aqueous-phase silicon–oxygen bond scission by H3PO4 with H3O⁺ participation in silicon oxynitride modeled as the Si(NH2)3-OSiH3 cluster, 3 extra explicit H2O, [preassociated etchant] = 1 M, associative mechanism; ωB97M-V/C-PCM//B3LYP-D4 (remark: this method missed its lab check); free energy of the pre-reaction complex with respect to the isolated reactants at 25 °C: -23.2 kJ/mol; Gibbs free energy of the first transition state (Si-O bond formation) relative to the separated reactants at 25 °C: -3.0 kJ/mol; ΔG(INT1, adduct) at 25 °C relative to separated reactants: -98.3 kJ/mol; G_rel of the 2nd TS (2 H transfers, T = 25 °C, zero at isolated reactants): -65.1 kJ/mol; Gibbs free energy of the second intermediate (adduct) relative to the separated reactants at 25 °C: -78.9 kJ/mol; G_rel of TS3 (Si–O formation + H transfer, 25 °C, zero at isolated reactants): -61.4 kJ/mol
In-Ga-Zn oxide (amorphous, 2:3:1 metal atomic ratio), Ga atom (bonded to 4 O; 3.65 Å from the defect) at an O vacancy (charge 0; the missing O was bonded to 2 Ga and 1 Zn; nearest metals Ga at 1.5 Å, Zn at 1.8 Å, In at 2.5 Å, Ga at 3.0 Å and Zn at 3.2 Å); DFT-r2SCAN (remark: not checked against measurements; a learned potential made the glass; with the core hole its sign may differ); initial-state Ga 1s core-level shift (CLS) from the mean Ga binding energy in the defect-free film: 0.10 eV; defect-induced initial-state shift in the Ga 1s binding energy of the same atom: -0.15 eV
bare RuAl(110) surface, ordered monolayer of the carboxylic acid C9H18O2 (R-COOH → RCOO* + ½ H2, R = octyl), molecules packed at 5.32 per nm², 2 to a cell; BEEF-vdW on rev-vdW-DF2 geometries (remark: not checked against measurements; r2SCAN+rVV10's magnetism here may be an artefact); per-molecule reaction energy ΔEr (from the uncoated surface and gaseous reactant, ΔEr < 0 favorable): -1.39 eV; substrate workfunction (WF) before SAM deposition: 4.91 eV
electrode reaction [VOF3(HF)(H2O)](aq) + e⁻ → [VF4(OH)(H2O)]⁻(aq); ωB97M-V/C-PCM//B3LYP-D4 with no outer waters and a literature proton hydration energy (remark: the same calculation in ωB97M-V/SMD missed its lab check); standard reduction potential vs. SHE: 1.44 V